First-principles data

Calculations on KSbO3 (space group Fd-3m, no. 227) with hybrid DFT (HSE06) yield a calculated smallest valence-to-conduction band separation at the same k-point of 3.49 eV and a calculated fundamental gap including spin–orbit effects of 3.22 eV.
With DD-RSH-CAM with spin-orbit coupling, we obtain for AgZnGaS3 (space group Cm) a calculated energy by which the lowest direct gap exceeds the band gap with the DD-RSH-CAM functional of 0.06 eV.
With RPBE, we obtain for the (110) surface of zinc-blende GaN (space group F-43m) (remark: on (110), with the saddle 0.87 eV below the gas) a dissociative adsorption barrier of gas-phase H2O (RPBE) of 0.00 eV.
Calculations on the (001) Sr2GaTaO6 surface (space group I4/m, no. 87) with DFT (r2SCAN) (remark: with the H2O split) yield an adsorption energy E_ads of H2O on a surface metal or metalloid cation of -1.46 eV and an adsorption energy difference (CO minus H2O) at a metal or metalloid cation site of 0.89 eV.
With hybrid DFT (HSE06), we obtain for high-temperature BaSiO3 a calculated smallest valence-to-conduction band separation at the same k-point of 6.48 eV, a calculated density of 4.38 g/cm3 and a formation energy with respect to competing phases of 23 meV atom⁻¹. Experimentally, it has a density of 4.4 g/cm³ (given as specific gravity).
Calculations on Ba2SiSe4 (space group P21/m, no. 11) (start: r²SCAN) with G0W0@r²SCAN yield a G0W0-corrected r2SCAN minimum direct band gap of 3.98 eV and a minimum direct gap minus fundamental gap from G0W0 on top of r2SCAN of 0.00 eV.
Calculations on ordered Ba0.875Ca0.125Ga4O7 (space group C2, no. 5) with DFT (r2SCAN) yield a magnetization M of 0.0 μ_B/atom.
With DFT (r2SCAN), we obtain for monoclinic AlNbO4 a self-trapped hole level depth of 1.77 eV and an EST (hole) of 0.558 eV.